Simulation summary

[r²SCAN] amorphous In-Ga oxide (In:Ga = 1:1), O atom (bonded to 1 In and 2 Ga; 3.63 Å from the defect) at an O vacancy (charge 0; the missing O was bonded to 1 In and 2 Ga; nearest metals Ga at 1.4 Å, In at 1.9 Å, Ga at 2.2 Å, In at 3.6 Å and Ga at 3.7 Å) (remark: such values missed their lab check; a learned potential made the glass): ¹⁷O quadrupolar coupling constant C_Q = 4.47 MHz, quadrupolar asymmetry parameter ηQ = 0.51
[r²SCAN] sapphire (Al₂O₃), Ge substituting for Al neighboring Ca substituting for Al, global-minimum configuration found for each charge state (remark: the supercell may bias an open shell's anisotropy; not checked against measurements): change in formation energy per unit tensile biaxial strain in the (001) plane for charge state +1 with the Fermi level at the valence band maximum = -311 meV/%, rate of change of the formation energy with uniaxial-stress tensile strain along [100], q = +1, Fermi energy at the valence band edge, lowest value over orientations = -135 meV/%, upper limit over orientations of the formation energy vs. tensile strain slope, uniaxial stress along [100], charge +1, Fermi energy at the valence band edge = -92 meV/%
[PBEsol + Landauer transport] Cu at the Σ9 (114)[1-10] symmetric tilt grain boundary in bcc W, substituting for W, 2.35 solute atoms per nm² (remark: the same calculation in r2SCAN missed its lab check on pure metals' clean boundaries; the functionals differ widely on the added resistance; may not be converged): segregation-induced change in GB specific resistance = 0.010 fΩ m², specific resistance = 1.24 fΩ m², 1 − T̄ (T̄ = mean electron transmission probability) = 54.1 %, Landauer–Büttiker conductance per unit area = 0.4369 ×10¹⁵ S/m²
[CCSD(T)//ωB97X-D3(BJ)] the gas-phase dissociative ionization e⁻ + ZrCl4(NCMe) → ZrCl4⁺ + MeCN + 2 e⁻, NCMe: acetonitrile (remark: not checked against measurements): thermodynamic threshold energy at 0 K = 12.12 eV
[TASK on r²SCAN+rVV10 geometries] zero-bias MIM junction of FE ZrO₂(001) (Pca2_1) with W(110) on both sides, 8 cation planes thick, bcc W strained to fit the film, abrupt single-domain model, polarization counted from cubic fluorite, with 1/2 O removed and 1/2 F added for each outermost cation at its top interface, polarized away from the top interface (remark: the same calculation in HSE06 missed its lab check): electron barrier height for polarization directed away from the interface = 1.70 eV, electron Schottky barrier height with polarization pointing toward the interface = 2.25 eV, Schottky barrier for holes ΦBp (P away from the contact) = 3.43 eV, φBp at the interface where P points from the film into the electrode = 2.87 eV
[r²SCAN+rVV10 on rescaled r²SCAN geometries] RhSi (space group Pnma), Cl trapped at a vacancy of Si, Cl next to 6 Rh and 2 Si (remark: not checked against measurements): binding energy of interstitial chlorine to the vacancy excluding ZPE (positive for attraction) = 5.25 eV, Eb(Cl–vacancy) for interstitial Cl (positive = bound, incl. r²SCAN ZPE) = 5.26 eV
[ωB97X-D3(BJ)] gas-phase abstraction Ni(Me-amd)2 + CH3 → Ni(CH3NC(CH2)NCH3)(Me-amd) + CH4, Me-amd: N,N'-dimethylacetamidinate: R_C–H (reacting bond in reactant 1) = 1.10 Å, C–H Mayer bond order in the first reactant (reacting bond) = 0.94, Ni Hirshfeld charge (first reactant) = 0.18 e, Hirshfeld partial charge on C at the reaction center of the first reactant = -0.10 e
[PBEsol on HSE06 geometries] monoclinic ZrO₂ (space group P2₁/c, no. 14), Mo substituting for Zr, charge -1, spin 3/2, about C1 symmetry, nucleus: Mo with 6 O at 2.03 to 2.25 Å, part of the defect and with the most spin (remark: not checked against measurements): CQ(⁹⁵Mo) = -1.07 MHz
[r²SCAN] a-InGaZnO (In:Ga:Zn = 3:2:1), O atom (bonded to 3 In and 1 Ga; 3.17 Å from the defect) at an O vacancy (charge +2; the missing O was bonded to 1 In and 2 Ga; nearest metals In at 2.2 Å, Ga at 2.4 Å, Ga at 3.2 Å, In at 3.7 Å and Ga at 3.8 Å) (remark: such values missed their lab check; a learned potential made the glass): ¹⁷O quadrupolar coupling constant C_Q = 1.47 MHz, quadrupolar asymmetry parameter ηQ = 0.75
[PBEsol on HSE06 geometries] wurtzite GaN (space group P63mc), Mn on Ga's site next to Si on Ga's site, charge 0, spin 5/2, about Cs symmetry, nucleus: Ga with 4 N at 1.90 to 1.96 Å, 3.19 Å from the atom with the most spin, mean of 2 alike: ⁶⁹Ga quadrupole coupling constant = -10.2 MHz, net unpaired spin inside the atomic Voronoi polyhedron = 0.015 electrons
[r²SCAN+rVV10] bare a-HfO₂, C atom (in C2H5O; bonded to 2 H, O and C) of reacted EtOH (split into C2H5O (on Hf) and H (on O)), 0.84 nm⁻² coverage (remark: one small patch, and a learned potential made the glass; other products may be lower): d(C–H) = 1.10 Å, d(C–O) = 1.42 Å, r(C-C) = 1.52 Å, height above the topmost non-hydrogen atom of the adsorbate-free surface = 1.1 Å
[r²SCAN+rVV10 on rev-vdW-DF2 geometries] bare Au(111), ordered monolayer of the amine C8H19N (R-NH2 → RNH2*, R = octyl), 3.92 molecules per nm², 2 per cell (remark: this kind of calculation missed its lab check; such changes were mostly too negative; without the herringbone reconstruction; not every molecule is bonded to the surface): work function shift relative to the uncoated surface = -1.71 eV
[r²SCAN+rVV10 + harmonic transition-state theory on rescaled r²SCAN geometries and vibrations] cubic HfN (space group Fm3̄m, no. 225), Br interstitial migration, host N pushed off its site and replaced by Br in the relaxed initial state (remark: not checked against measurements; the small cell strains the interstitial, raising its energy; the small cell strains the saddle, raising its energy; most of the impurity would be trapped at vacancies, so a measured diffusivity would be lower): log10 diffusivity (m²/s, T = 100 °C) = -45.2, log10 diffusivity (m²/s, T = 400 °C) = -28.3, log10 diffusivity (m²/s, T = 800 °C) = -20.4, Arrhenius activation energy Ea of diffusion at 400 °C = 2.81 eV, log10 D0 (D0 in m²/s, T = 400 °C) = -7.2
[r²SCAN+rVV10 on r²SCAN geometries] an extra Co atom in amorphous SiOₓ with x = 1.75, charge 0, mean over cells' lowest sites (remark: not checked against measurements; the glass is a bond-switching model): solution energy with respect to elemental bulk Co = 2.96 eV, solution energy relative to a free Co atom = -1.93 eV
[r²SCAN+rVV10] clean GaAs(110) with its in-plane lattice constants changed by −3.0%, reaction PH3(g) → PH2* + H* (dissociative adsorption; PH2 goes to the Ga atom and H to the As atom) at two bonded surface atoms (bare Ga and bare As), lateral cell area of 1.27 nm² (remark: not checked against measurements): E_ads of the unreacted molecule (negative = bound) = -0.80 eV, overall reaction energy, from the separated reactants to the product = -0.46 eV
[r²SCAN] sinoite (Si₂N₂O), Cu substituting for Si, total magnetic moment 4 μB for q = +1 and 3 μB for q = 0 (remark: one charge would lose its carrier to a band; such barriers missed their lab check, and real ones can be far lower): classical activation energy for hole capture at charge 0, from the CC diagram = 0.19 eV
[HSE06-D3(BJ)//r²SCAN+rVV10] six-coordinate site of α-AlF₃(011̄2), ligand transfer F* + AlCl(CH3)2 → CH3* + AlFCl(CH3), which hands CH3 to a top Al atom (originally bonded to 6 F; already with 2 CH3 in place of as many F), A = 1.92 nm² per surface cell (remark: not checked against measurements): adsorption energy E_ads prior to reaction, with negative values for exothermic adsorption = -2.04 eV
[r²SCAN+rVV10] single Al adatom on bare CoSi2(111), ending in a Si-Co-Si trilayer, not reacted with the substrate (remark: this method missed its lab check): single-atom adsorption strength relative to the gas-phase atom (higher = more strongly bound) = 4.77 eV
[harmonic transition-state theory on r²SCAN+rVV10//rev-vdW-DF2] dissociation of adsorbed SiH₂Cl₂ into adsorbed SiHCl₂ and H on the Cl-covered, Si-terminated TaSi₂(101̄2) surface (9.2 Cl nm⁻²), lateral cell area: 1.53 nm² (remark: the same calculation in rev-vdW-DF2 missed its lab check on clean surfaces' barriers; the layer has a lower arrangement that the search missed; the barrier may be too high, as the path starts above the reactants' lowest state; the surface itself rearranges; counts from the reactant's rearranged layer; the top may be too high, as its layer is in a higher form than the reactant's; may include a further rebuilding of the surface; the layer is metastable): log10 of the reactive sticking coefficient at 300 °C, neglecting site blocking by the layer = -22.6
[r²SCAN] zinc-blende ZnS, Co substituting for Zn, global-minimum configuration found for each charge state (remark: not checked against measurements): relaxation volume of the defect with charge 0 = -2.1 Å³, slope of the defect formation energy versus biaxial strain in the (001) plane (tensile positive) for charge state 0 = 8 meV/%, strain derivative of the defect formation energy under uniaxial tension along [110], charge state 0 = 4 meV/%
[r²SCAN-D4/SMD//B3LYP-D4] the aqueous cleavage of the Ge-H bond of Ge(GeH3)(SiH3)2-H (a cluster model of SiGe) by F⁻, 3 further explicit waters, etchant at 1 mol/L, direct path with no adduct (remark: this method missed its lab check; ωB97M-V's barriers for Ge and SiGe are far above those from measured etch rates): Gibbs energy of activation at 25 °C taken as the largest increase from the reactants or any preceding minimum = 170.1 kJ/mol, log10(k_Eyring/s⁻¹) per bond at 25 °C with 1 mol/L etchant = -17.0
[RPBE//rev-vdW-DF2] the reaction Ru(hfac)2(CO)2* → Ru(CF3C(O)CC(CF3)O)(hfac)(CO)2* + H* on Ru(0001) precovered with 12.6 Si per nm², 1.59 nm² cell, hfac: hexafluoroacetylacetonate (remark: the layer has a lower arrangement that the search missed; the layer rearranges into a lower form than its reference; the search may have missed a lower arrangement of the layer; the clean surface was searched harder than the layer): change in transition-state energy from the clean surface, with both energies relative to the gas = 0.17 eV
[r²SCAN+rVV10] SiO₂(101) (α-cristobalite, 4.9 single silanols/nm²), band of the symmetric Si-O stretch of O bonded to two Si (mixed with the motion of the slab's own bonds; one mode per cell) at the reacting site after the step O-H* + SiPh(OMe)3 → O-SiPh(OMe)2* + MeOH, A_cell = 1.6 nm² (remark: not checked against measurements; the product may have lower forms; less sure, as it couples to atoms that were held): IR intensity per cell from the dynamic dipole normal to the surface = 1.0 km/mol
[LAK on r²SCAN geometries] a-InGaZnO (In:Ga:Zn = 1:4:1), O atom (bonded to 1 In and 2 Ga; 1.72 Å from the defect) at interstitial H (charge +1; as a hydroxyl; nearest metals Ga at 2.3 Å, Zn at 2.3 Å, Ga at 2.4 Å, Ga at 2.5 Å and In at 2.8 Å) (remark: such values missed their lab check; a learned potential made the glass): ¹⁷O quadrupolar coupling constant C_Q = 4.59 MHz